Computed values

gas-phase bond fission of SeF3 yielding SeF2 + F by B2GP-PLYP-D3(BJ)//ωB97X-D3(BJ) (remark: not checked against measurements) => ΔE_diss(0 K) 2.65 eV
Hf + S dissociation channel of the isolated HfS molecule by ωB97M-V//ωB97X-D3(BJ) (remark: not checked against measurements; includes a large, rough spin-orbit shift; an atom's spin-orbit lowering may be too small) => ΔE_diss(0 K) 5.87 eV
gas-phase bond fission of IrI4 yielding IrI3 + I by B2GP-PLYP-D3(BJ)//ωB97X-D3(BJ) (remark: not checked against measurements; a ground state's spin is unsure) => ΔE_diss(0 K) 2.13 eV
the gas-phase dissociation SiF2(NEt2) → SiF(NEt2) + F by B2GP-PLYP-D3(BJ)//ωB97X-D3(BJ) (remark: not checked against measurements) => ΔE_diss(0 K) 4.50 eV
gas-phase bond fission of CF3CH2CF3 yielding CF3CH2CF2 + F, parent molecule: 1,1,1,3,3,3-hexafluoropropane by ωB97M-V//ωB97X-D3(BJ) (remark: not checked against measurements) => ΔE_diss(0 K) 5.40 eV
the gas-phase dissociation SnH2(PMe3) → SnH(PMe3) + H by B2GP-PLYP-D3(BJ)//ωB97X-D3(BJ) (remark: not checked against measurements) => ΔE_diss(0 K) 2.60 eV
gas-phase bond fission of GeH2(CF3) yielding GeH(CF3) + H by B2GP-PLYP-D3(BJ)//ωB97X-D3(BJ) (remark: not checked against measurements) => ΔE_diss(0 K) 2.27 eV
gas-phase dissociation Pd(PMe3) → Pd + PMe3 by r2SCAN-D4//ωB97X-D3(BJ) (remark: not checked against measurements) => ΔE_diss(0 K) 2.48 eV
the gas-phase dissociation Mg(NEt2)(OH) → Mg(OH) + NEt2 by PBE0-D3(BJ)//ωB97X-D3(BJ) (remark: not checked against measurements) => ΔE_diss(0 K) 2.80 eV
the gas-phase dissociation CaF2 → CaF + F by B2GP-PLYP-D3(BJ)//ωB97X-D3(BJ) (remark: not checked against measurements) => ΔE_diss(0 K) 5.93 eV
the gas-phase dissociation c-C4H3F5 → C4H2F5 (SMILES FC1[CH]C(F)(F)C1(F)F) + H, parent molecule: 1,1,2,2,3-pentafluorocyclobutane by B2GP-PLYP-D3(BJ)//ωB97X-D3(BJ) (remark: not checked against measurements) => ΔE_diss(0 K) 4.32 eV
gas-phase bond fission of SiFClI2 yielding SiFI2 + Cl by ωB97M-V//ωB97X-D3(BJ) (remark: not checked against measurements) => ΔE_diss(0 K) 4.60 eV